SbOCl$_{2}$Br in C2/m, #12
functional: PET-OMAD-S+D3(BJ) (machine-learned potential)
K$_{0}$: 24 GPa

CaAl$_{2}$C$_{2}$ in P-3m1, #164, at 8 GPa
functional: rSCAN
calculated band gap: 1.09 eV

Bi2Ti4O11 in C2/m, -2% biaxial strain in the (001) plane
functional: r²SCAN
strain energy: 8.836 meV per atom
mean in-plane stress (negative in compression): -5.872 GPa

Po$_{3}$Se$_{2}$S$_{4}$ in P1, #1
functional: optB86b-vdW
remark: doubtful
effective mass of electrons: 0.27 mₑ

CsNaPbF$_{6}$ in P312, #149
functional: PBEsol
static k value: 5.2

CsRbLi$_{2}$I$_{4}$ in Imm2, #44
functional: r²SCAN
mean atomic volume: 41.7 A^3/atom

Ti3MoRu4 in Pmmm
functional: PET-MAD-S 1.6 (machine-learned potential)
wavenumber of the lowest-lying optical phonon at the Brillouin zone centre (negative if imaginary): 80.22 1/cm

HfNbPd in P4/nmm, #129
functional: SevenNet-0 (machine-learned potential)
mean atomic volume: 18.4 A^3/atom

ZnSeF in C2, #5, +1.6% biaxial strain in the (001) plane
functional: r²SCAN
mean atomic volume: 21.5 A^3/atom

BaCdF$_{4}$ in Cmcm, #63
functional: LDA
remark: doubtful
directional harmonic mean hole mass ⟨1/m$_{h}$*⟩⁻¹: 2.277 mₑ

2H-SnS$_{2}$ in P-3m1, #164, -1.6% biaxial strain in the (10-10) plane
functional: CHGNet 0.3.0+D3(BJ) (machine-learned potential)
mean atomic volume: 22.1 A^3/atom

LaIrGe in P-6m2
functional: PBEsol
in-plane ρλ product: 14.33 10⁻¹⁶ Ω m²
ρλ product along [001]: 11.36 10⁻¹⁶ Ω m²

AuZrAsO5 in C2/c
functional: r²SCAN
ΔE$_{f}$: -1.85 eV/atom

Zr4AgCu in P4/mmm
functional: LDA
remark: doubtful: it includes the strain energy of another functional's geometry
ΔE$_{f}$: -0.11 eV/atom

GeSi$_{8}$C in R3m, #160, at 8 GPa
functional: r²SCAN
mean atomic volume: 17.2 A^3/atom

BiAsSe in C2/m, #12, at 0.5 GPa
functional: LDA
mean atomic volume: 26.0 A^3/atom

MgPtNiZn in I-4m2, #119
functional: PBEsol
mean atomic volume: 13.6 A^3/atom

SrCaAuAs in F-43m, #216
functional: MS2
calculated direct band gap: 0.611 eV

Al$_{4}$P$_{2}$AsSb in Pmm2, #25
functional: PBEsol
mean atomic volume: 23.1 A^3/atom

ZrV$_{2}$N$_{3}$ in P4/nmm, #129, on the lattice of ZrTi2N3
functional: PBEsol
calculated band gap: 0.00 eV

YGaO3 in R-3c
functional: PBEsol
calculated direct band gap: 4.105 eV

Mg$_{3}$Te$_{2}$S in Cc, #9, at 1 GPa
functional: r2SCAN+D3(BJ)-ATM
ε$_{∞}$ (isotropic average): 4.714
mean long-wavelength refractive index: 2.171

GeSi$_{3}$ in P2/m, #10, -0.5% biaxial strain in the (010) plane
functional: HISS
calculated direct band gap: 1.082 eV
strain energy: 0.759 meV per atom
mean in-plane stress (negative in compression): -1.194 GPa

NaNCO in Cmcm, #63
functional: r2SCAN+D3(BJ)
wavenumber of the lowest-lying optical phonon at the Brillouin zone centre (negative if imaginary): 91.07 1/cm